We ran DD-r²SCANH on Ca substituting for Sr in Sr2ScSbO6 in I4/m (1 in 8) and found that its computed largest Eg near the Fermi energy is 6.944 eV and its computed energy gap between occupied and unoccupied states is 6.944 eV. When Ga₂SiS in I4̄2d, tetragonal is calculated with HSE06, the computed largest Eg near the Fermi energy is 2.109 eV and the computed energy gap between occupied and unoccupied states is 2.109 eV. When Ca substituting for Mg (6-fold site) in Mg2TiO4 in P4122 (1 in 8) is calculated with r2SCAN, the computed largest Eg near the Fermi energy is 3.826 eV and the computed energy gap between occupied and unoccupied states is 3.826 eV. When the uranium manganese oxide UMnO₄ in Imma, orthorhombic is calculated with HSE06 (remark: doubtful), the computed largest Eg near the Fermi energy is 1.080 eV. When FrSbO3 in R-3 is calculated with HSE06, the computed largest Eg near the Fermi energy is 4.036 eV and the computed energy gap between occupied and unoccupied states is 4.036 eV. When an Al_Zn center (site 1 of 2) in ordered Cd₀.₂₅Zn₀.₇₅Se₀.₅Te₀.₅ in Amm2, orthorhombic (with 8.33% aluminum) is calculated with LDA, the computed largest Eg near the Fermi energy is 0.360 eV and the computed energy gap between occupied and unoccupied states is 0.000 eV. When a Liᵢ[0] center in ordered Ga₀.₁₂₅Al₀.₈₇₅P₀.₈₇₅As₀.₁₂₅ in Cm, monoclinic (supercell of 32 atoms) is calculated with optB88-vdW, the computed largest Eg near the Fermi energy is 1.549 eV and the computed energy gap between occupied and unoccupied states is 0.000 eV. We ran PBEsol on a Cr_Mn center (next to 4 Br and 2 S) in MnSbS₂Br in C2/m, monoclinic (with 25% chromium) (remark: doubtful: the moment doesn't fit the electron count, so bands are partly filled on this k-mesh) and found that its computed largest Eg near the Fermi energy is 0.210 eV and its computed energy gap between occupied and unoccupied states is 0.000 eV. We ran DSH on a Ru_Hf center in scheelite hafnium germanate (with 12.5% ruthenium) and found that its computed largest Eg near the Fermi energy is 4.060 eV, its computed energy gap between occupied and unoccupied states is 4.060 eV and its net μ_spin per cell is 2 μB. When an As_Te center (next to 3 Sb) in a sheet of ScSbSe₂Te (on 1 of 6 sublattice sites) is calculated with PBEsol, the computed largest Eg near the Fermi energy is 0.686 eV and the computed energy gap between occupied and unoccupied states is 0.000 eV. When an Ag_Ni center (site 2 of 2) in magnesium nickel oxide MgNi₄O₈ in R3̄m, rhombohedral (on 1 of 8 sublattice sites) is calculated with HSE06 (remark: doubtful: the moment doesn't fit the electron count, so bands are partly filled on this k-mesh), the computed largest Eg near the Fermi energy is 0.551 eV, the computed energy gap between occupied and unoccupied states is 0.000 eV, the net μ_spin per cell is 3.5 μB and the highest spin moment of any atom is 1.717 μB. We ran HSE06 on a K dopant on a Rb site in tetragonal Cs<sub>3</sub>RbBr<sub>4</sub> in I4/mmm (1/5 substitution) and found that its computed largest Eg near the Fermi energy is 5.375 eV and its computed energy gap between occupied and unoccupied states is 5.375 eV. We ran r2SCAN on a S_Si[0] center in Cs₂SiS₃ in C2/m, monoclinic (supercell of 36 atoms) and found that its computed largest Eg near the Fermi energy is 2.032 eV and its computed energy gap between occupied and unoccupied states is 0.897 eV. We ran r²SCAN+D3(BJ) on P substituting for Se (site 2 of 2) in LaLuCu2O2Se2 in P4mm (1 in 8) and found that its computed largest Eg near the Fermi energy is 1.405 eV and its computed energy gap between occupied and unoccupied states is 0.000 eV. When Na₂CdGeSe₄ in I4̄, tetragonal is calculated with DD-r²SCANH, the computed largest Eg near the Fermi energy is 3.203 eV and the computed energy gap between occupied and unoccupied states is 3.203 eV. We ran PBEsol on a Liᵢ[0] center in ordered In₀.₃₇₅Ga₀.₆₂₅P in Amm2, orthorhombic (supercell of 32 atoms) and found that its computed largest Eg near the Fermi energy is 1.079 eV and its computed energy gap between occupied and unoccupied states is 0.000 eV. When a Ca_Ga center in GaP (gallium phosphide) (on 1 of 16 sublattice sites) is calculated with HSE06, the computed largest Eg near the Fermi energy is 2.215 eV and the computed energy gap between occupied and unoccupied states is 0.000 eV. When undoped GaP (zinc blende, F-43m) is measured, the band gap is 2.26 eV (indirect). We ran mBJ on Na2TiTeO6 in R3 and found that its computed largest Eg near the Fermi energy is 4.213 eV and its computed energy gap between occupied and unoccupied states is 4.213 eV. When BiSeO3Cl in P212121 is calculated with AM05, the computed largest Eg near the Fermi energy is 3.712 eV and the computed energy gap between occupied and unoccupied states is 3.712 eV. We ran HSE06 on the magnesium hafnium tin oxide Mg₄HfSnO₈ in F4̄3m, cubic and found that its computed largest Eg near the Fermi energy is 4.395 eV and its computed energy gap between occupied and unoccupied states is 4.395 eV. When In6GaPAs6 in Imm2 is calculated with HSE06, the computed largest Eg near the Fermi energy is 0.532 eV and the computed energy gap between occupied and unoccupied states is 0.532 eV. When Zn substituting for In (5-fold site) in Mg3In2O6 in R3m (1 in 6) is calculated with r²SCAN+rVV10, the computed largest Eg near the Fermi energy is 1.663 eV and the computed energy gap between occupied and unoccupied states is 0.578 eV. We ran HISS on a Na_As center in beta-arsenic telluride in R3̄m, rhombohedral (on 1 of 14 sublattice sites) and found that its computed largest Eg near the Fermi energy is 0.971 eV and its computed energy gap between occupied and unoccupied states is 0.037 eV. In the lab, undoped As2Te3 (C2/m) shows a band gap of 1.0 eV (298 K). When a Fᵢ[0] center in ordered In₀.₅Al₀.₅P₀.₅As₀.₅ in I2₁2₁2₁, orthorhombic (supercell of 32 atoms) is calculated with r2SCAN, the computed largest Eg near the Fermi energy is 1.608 eV and the computed energy gap between occupied and unoccupied states is 0.000 eV.